First-principles data

BaBi5 (Immm, no. 71)
functional: r²SCAN+rVV10
remark: metallic, and in good metals electrons carry most of the heat
bulk-to-shear modulus ratio: 3.93
speed of longitudinal sound waves: 2.32 km s⁻¹
shear sound velocity: 1.01 km s⁻¹
average acoustic velocity: 1.14 km s⁻¹
Θ_D: 105 K
κ_L,min: 0.23 W m-1 K-1

Tl2U3HfO12 (R-3m)
functional: r2SCAN meta-GGA
DOS effective mass m_d* of the conduction band: 8.1 m0
effective conduction band density of states (300 K): 5.8e+20 cm⁻³
energy separation between the two lowest conduction bands: 0.03 eV
hole effective mass m_p*: 3.4 m0
m_dh*: 9.5 m0
N_V (300 K): 7.4e+20 cm⁻³

BaCuAl2 (R3m, no. 160)
functional: r2SCAN meta-GGA
ρ × λ (worst axis): 30.9 ×10⁻¹⁶ Ω m²
degree of transport spin polarisation: -8 %

La2Ni4GeAs3 (P-4m2, no. 115)
functional: r2SCAN meta-GGA
average Bader charge of La: 1.55 e
average Bader charge of Ni: -0.19 e
average Bader charge of Ge: -0.18 e
average Bader charge of As: -0.71 e